Computed values

crystal & space group & case & functional & result \\
\hline
Ta2Mo5 & R-3m & (10-11) surface, 11.4 Å film & MGGAC & WF 3.9 eV \\
ZrTi$_2$Co$_6$P$_6$ & Fmmm & - & r²SCAN & density 6.602 g cm⁻³; mean NN distance 2.294 Å; unit-cell parameter a 5.158 Å; b-axis lattice constant 9.165 Å; lattice parameter c 15.46 Å; mean bond length at the Zr site for 16-fold coordination 2.875 Å \\